compound  symmetry  case  method  result  experiment
Rb2HfZr3O9  R-3m  -  DFT (r2SCAN)  density 5.47 g/cc; cohesive energy (E_coh) 6.65 eV atom⁻¹  -
orthorhombic GaAuGd  Imm2, #44  -  DFT (r2SCAN)  density 11.15 g/cc; energy above the lowest-energy combination of other phases -72 meV per atom; cohesive energy (E_coh) 4.30 eV atom⁻¹; density of states at the Fermi energy 0.34 per eV per atom  -
trigonal CdY₂Na₂Te₅  P3m1, #156  -  r2SCAN+rVV10  density 5.07 g/cc; energy above the lowest-energy combination of other phases 18 meV per atom; cohesive energy (E_coh) 3.83 eV atom⁻¹  -
rhombohedral lithium molybdate (Li₂MoO₄)  R3, #146  -  DFT-PBE  density 2.28 g/cc; energy above the lowest-energy combination of other phases 31 meV per atom; cohesive energy (E_coh) 5.32 eV atom⁻¹  Li2MoO4 (R-3): density 3.03 g/cm³ (single crystal)
Na2C2  I41/acd  -  DFT (r2SCAN)  density 1.64 g/cc; cohesive energy (E_coh) 4.23 eV atom⁻¹  density 1.6 g/cm³ (X-ray)
rhombohedral chromium tribromide (CrBr₃)  R3̄, #148  -  r2SCAN+rVV10  density 4.58 g/cc; energy above the lowest-energy combination of other phases -254 meV per atom; cohesive energy (E_coh) 3.13 eV atom⁻¹  density 4.68 g/cm³ (hexagonal, 298 K), cohesive energy 2.94 eV per atom (heats of formation)
rhombohedral CrNiF₆  R3̄, #148  -  r2SCAN+U  density 4.00 g/cc; energy above the lowest-energy combination of other phases -33 meV per atom  -
Sr3Ti2Tc2O11  Cmm2  -  r2SCAN+U  density 5.56 g/cc; energy above the lowest-energy combination of other phases 34 meV per atom  -
orthorhombic Ni₂SiP  Pmn2₁, #31  -  DFT (r2SCAN)  density 6.11 g/cc; energy above the lowest-energy combination of other phases 43 meV per atom; cohesive energy (E_coh) 4.78 eV atom⁻¹; density of states at the Fermi energy 0.44 per eV per atom  -
hexagonal pentavanadium trisilicide (V₅Si₃)  P6₃/mcm, #193  -  DFT (r2SCAN)  density 5.36 g/cc; energy above the lowest-energy combination of other phases 45 meV per atom; cohesive energy (E_coh) 5.25 eV atom⁻¹  density 5.27 g/cm³ (hexagonal, stabilized by carbon, boron or nitrogen)
orthorhombic CuBaRbO₂  Cmcm, #63  treated as non-magnetic  DFT (r2SCAN)  density 5.12 g/cc; cohesive energy (E_coh) 4.20 eV atom⁻¹  -
monoclinic ReRuCl₇  C2, #5  -  r2SCAN+rVV10  density 3.82 g/cc; energy above the lowest-energy combination of other phases 11 meV per atom; cohesive energy (E_coh) 3.51 eV atom⁻¹  -
orthorhombic NiTiAs  Pnma, #62  -  DFT-PBE  density 7.23 g/cc; cohesive energy (E_coh) 5.11 eV atom⁻¹; density of states at the Fermi energy 0.76 per eV per atom  -
rhombohedral Ag₄SrSb₂  R3̄m, #166  -  r2SCAN+rVV10  density 7.86 g/cc; energy above the lowest-energy combination of other phases 16 meV per atom; cohesive energy (E_coh) 3.24 eV atom⁻¹; density of states at the Fermi energy 0.14 per eV per atom  -
ZrSiTe  P4/nmm  -  optB86b-vdW  density 6.34 g/cc; energy above the lowest-energy combination of other phases -49 meV per atom; density of states at the Fermi energy 0.13 per eV per atom  density 6.309 g/cm³ (tetragonal, X-ray density from lattice parameters)
orthorhombic hafnium oxide (HfO₂)  Pnma, #62  -  DFT (r2SCAN)  density 10.51 g/cc; energy above the lowest-energy combination of other phases 37 meV per atom; cohesive energy (E_coh) 7.82 eV atom⁻¹  HfO2 (phase not stated): density 10.2 g/cm³, cohesive energy 7.815 eV per atom (heats of formation)